With HSE06+D3(BJ), we obtain for an interstitial H atom close to the interface of amorphous HfO2 with single-layer MoS2 (0.4 Å into the monolayer MoS2 from interface 2, bonded to 1 O at charge +1, bonded to 1 Hf at charge -1) (remark: one site in one model; a metastable level; this method missed its lab check) an energy separation from the monolayer MoS2 VBM up to the (0/-1) transition level of 1.76 eV, a trap depth ε(0/-1) below the monolayer MoS2 CBM of 0.36 eV, a defect level (0/-1) above EV of a-HfO2 of 2.67 eV and an E_CBM(a-HfO2) − ε(0/-1) of 2.88 eV.

Calculations on an interstitial H atom close to the interface of amorphous SiO2 with single-layer MoS2 (7.7 Å into the amorphous SiO2 from interface 2, bonded to 1 O at charge +1, bonded to 1 Si at charge -1) with HSE06+D3(BJ) (remark: one site in one model; this method missed its lab check) yield an energy separation from the monolayer MoS2 VBM up to the (+1/-1) transition level of 2.04 eV, a trap depth ε(+1/-1) below the monolayer MoS2 CBM of 0.08 eV, a defect level (+1/-1) above EV of a-SiO2 of 4.77 eV and an E_CBM(a-SiO2) − ε(+1/-1) of 2.70 eV.

Calculations on an interstitial H atom close to the interface of amorphous Al2O3 with single-layer MoS2 (5.7 Å into the amorphous Al2O3 from interface 2, bonded to 1 O at charge +1, bonded to 2 Al at charge -1) with r2SCAN+rVV10 (remark: one site in one model; a metastable level in HSE06; the same calculation in HSE06 missed its lab check) yield an energy separation from the monolayer MoS2 VBM up to the (0/-1) transition level of 0.14 eV.